Calculated properties

compound, symmetry, case, functional, remark, result
monoclinic Ga2O3, -, "Mn_Ga defect, Ga octahedral site, q=+1, 3 unpaired spins, no phonon scattering by free carriers, 1E20 cm-3, axes ordered b < c < a", PBEsol (partly with r²SCAN force constants) + T-matrix and Boltzmann transport, the same calculation in r2SCAN missed its lab check on dopants that give free carriers; the defect's scattering is probably a little low; leaves out scattering by the defect's spin or reorientation, lattice thermal conductivity at 300 K (along a) 12.2 W/(m K); lattice thermal conductivity at 300 K (along b) 20.2 W/(m K); lattice thermal conductivity at 300 K (perpendicular to a and b) 16.0 W/(m K)
hexagonal La2O3, -, "Zn_La defect, charge +2, spin 3/2, about C3v symmetry, nucleus: Zn with 4 O at 2.00 to 2.06 Å, part of the defect, 3.36 Å from the atom with the most spin", DD-PBE0 on HSE06 geometries, "a lower, rearranged state exists; the ground state is unsure; the isotropic part lacks core polarization", isotropic ⁶⁷Zn hyperfine coupling a -2.02 MHz; axial ⁶⁷Zn hyperfine coupling b (A∥ = a + 2b) 0.04 MHz
amorphous In-Ga-Zn-O (In:Ga:Zn = 1:2:1), -, "O atom (bonded to 1 In, 1 Ga and 1 Zn; 3.10 Å from the defect) at interstitial H (charge -1; as a hydroxyl; nearest metals Zn at 2.5 Å, Ga at 2.5 Å, Ga at 2.6 Å, Zn at 2.9 Å and Ga at 3.1 Å)", LAK on r²SCAN geometries, "such values missed their lab check; a learned potential made the glass; it may ionize in a larger cell; metals trap two of the electrons, and in HSE06 such forms are almost never as stable as charge +1; includes a lasting rearrangement of the glass", quadrupole coupling C_Q of ¹⁷O 4.52 MHz
gaseous CuCp(NCMe), -, name: (acetonitrile)(cyclopentadienyl)copper, ωB97M-V//ωB97X-D3(BJ), not checked against measurements, anion vertical detachment energy (the anion is rearranged) 2.25 eV
amorphous In-Ga-Zn oxide (In:Ga:Zn = 2:3:1), -, "O atom (neighbours Ga at 1.87 Å (which has 5 O), Ga at 1.92 Å (4 O), Zn at 2.05 Å (5 O); 2.42 Å from the defect) at an O vacancy holding one H (charge -1; as H on metal; the missing O was bonded to 1 In, 2 Ga and 1 Zn; nearest metals Zn at 1.6 Å, Ga at 2.0 Å, Ga at 2.1 Å, In at 2.5 Å and Ga at 2.9 Å)", HSE06 ΔSCF on r²SCAN geometries, "not checked against measurements; a learned potential made the glass; it may ionize in a larger cell; metals trap two of the electrons, and in HSE06 such forms are almost never as stable as charge +1; without the cell's charged background, about 0.2 eV higher per unit of positive charge", core-level O 1s binding-energy shift (relative to its element's mean in the defect-free film) -0.13 eV
hawleyite (CdS), -, "Ca_Cd defect, μ_i = μ_i(pure element) for every species", r²SCAN with HSE06 band edges, not checked against measurements, formation energy with Fermi level in mid gap -2.50 eV; most stable charge with Fermi level in mid gap 0.00 e
clean α-Al2O3(0001) surface, -, "ordered monolayer of the carboxylic acid C7H5F9O2 (R-COOH → RCOO* + H*, R = 1H,1H,2H,2H-perfluorohexyl, H* on a surface anion), 2.56 molecules/nm², 1 per cell", BEEF-vdW on rev-vdW-DF2 geometries, not checked against measurements; includes a rearrangement of the surface, "reaction energy per molecule (from the uncoated surface and the gas, negative if favourable) -2.58 eV"
pristine Ge(100) in the p(2×2) asymmetric-dimer structure, -, "band of the symmetric C-H stretch of CH3 bonded to N (the lower in wavenumber of 2 such; one mode per cell) at the reacting site after the step Hf(NEtMe)4 → Hf(NEtMe)3* + NEtMe*, supercell cross-section 1.3 nm²", rev-vdW-DF2, the product may have lower forms, mean length of the stretching bonds 1.110 Å
amorphous indium-gallium oxide (1:2 In:Ga), -, "In atom (neighbours O at 2.09, 2.12, 2.13, 2.26, 2.35 and 2.62 Å; nearest metal Ga at 3.10 Å; 5.3 Å from the defect) at an O vacancy (charge +1; the missing O was bonded to 1 In and 2 Ga; nearest metals Ga at 2.0 Å, In at 2.0 Å, Ga at 2.5 Å, Ga at 3.0 Å and Ga at 3.4 Å)", HSE06 on r²SCAN geometries, a learned potential made the glass; this form is never the stable one in HSE06, net s spin on the atom (in its PAW sphere) 0.003 electrons; net p spin on the atom (in its PAW sphere) 0.001 electrons; net d spin on the atom (in its PAW sphere) 0.000 electrons
the gas-phase dissociation SbCl3(py) → SbCl2(py) + Cl, -, py: pyridine, CCSD(T)//ωB97X-D3(BJ), not checked against measurements, bond dissociation energy at 0 K 3.46 eV
rhombohedral LaAlO3, R-3c, "Hf on Al's site next to N on O's site, in its lowest form at each charge", DD-r²SCAN, "rough, as the host's stress is far from linear; not checked against measurements", "relaxation volume (charge +2, Fermi level at the valence band top) 19.1 Å³; relaxation volume (charge +2, Fermi level at the conduction band bottom) 16.4 Å³; slope of the formation energy with tensile biaxial strain in the (001) plane (charge +2, Fermi level at the valence band top) -484 meV/%; slope of the formation energy with tensile strain under uniaxial stress along [100] (charge +2, Fermi level at the valence band top, minimum over orientations) -164 meV/%; slope of the formation energy with tensile strain under uniaxial stress along [100] (charge +2, Fermi level at the valence band top, maximum over orientations) -64 meV/%"
gaseous IrCp(CO)(SMe2), -, name: carbonyl(cyclopentadienyl)(dimethyl sulfide)iridium, binary-encounter-Bethe (BEB) theory on G0W0 levels//ωB97X-D3(BJ), not checked against measurements, total electron-impact ionization cross section at 50 eV 33.0 Å²; total electron-impact ionization cross section at 70 eV 34.4 Å²; total electron-impact ionization cross section at 100 eV 33.1 Å²; total electron-impact ionization cross section at 200 eV 26.0 Å²; total electron-impact ionization cross section at 500 eV 15.2 Å²; total electron-impact ionization cross section at 1000 eV 9.19 Å²
solid Ni(C12H15N2Si)2 (C12H15N2Si has SMILES C[Si](C)(C)[N-]c1cccc2cccnc12), -, "C2/c phase, molecular solid, 4 formula units in each primitive cell", rev-vdW-DF2, -, mean Ni-N bond length 1.951 Å; shortest intermolecular C-H contact 2.72 Å; shortest intermolecular H-H contact 2.17 Å; shortest intermolecular C-C contact 3.38 Å; shortest intermolecular Ni-C contact 4.32 Å
unsupported (011) nanosheet comprising 8 cationic layers of orthorhombic Pca21-HfO2, -, "polar c axis, 1 O adsorbed as peroxide per 37 Å² cell on each surface", r²SCAN+rVV10, not checked against measurements; includes the effect of the field from its faces' net charge; the bare film is only metastable; it may have no barrier to the lower form; only metastable, "energy change from the bare film (per O added as a peroxide, taking up O2, negative if favorable) -0.007 eV"
wurtzite GaN, P63mc, "Sc_Ga-Ca_Ga pair, charge +1, spin 1, about Cs symmetry, nucleus: N with 3 Ga at 1.96 to 1.99 Å and 1 Ca at 2.25 Å, with the most spin, mean of 2 alike", HSE06, -, principal ¹⁴N hyperfine value (smallest in size) -3.95 MHz; principal ¹⁴N hyperfine value (middle in size) -3.97 MHz; principal ¹⁴N hyperfine value (largest in size) 49.2 MHz; core-polarization part of the isotropic ¹⁴N hyperfine coupling -18.0 MHz
reaction [Y(C2H7O7P2)(H2O)6]²⁺ + H2O = [Y(C2H6O7P2)(H2O)7]⁺ + H⁺ in water, -, "ligand, in any protonation state: 1-hydroxyethane-1,1-diphosphonate", PBE0-D3(BJ)/SMD//B3LYP-D4 with no outer waters and a literature proton hydration energy, the same calculation in ωB97M-V/SMD missed its lab check; the method's mean absolute error on like measurements is 4.1 log units, pKa at 25 °C 0.0